monoclinic gallium oxide, P_{O}, charge -1, on the O site with 3 Ga at 1.84 to 1.94 Å, atom: Ga with 3 O at 1.85 to 1.88 Å and 1 P at 2.19 Å, 2.2 Å from the defect by r2SCAN → ground-state partial charge on gallium from Bader analysis 1.59 e, change in Ga Bader charge relative to the perfect crystal -0.32 e